DFT results

ZnSiN2 (I-42d), +3% biaxial strain in the (110) plane by HSE06 => out-of-plane strain normal to (110) -1.635 %
cubic MoLaRa2O6 (Fm-3m) by r2SCAN => DOS within ~0.2 eV of EF 0.415 states/eV per atom
trigonal ordered CsLaS0.5Se1.5 (P3m1), +1.5% biaxial strain in the (0001) plane by HSE12 => computed bandgap energy 3.37 eV
KLa2NbO6 (C2/m), +1.5% biaxial strain in the (010) plane by TASK => computed Eg^dir 5.054 eV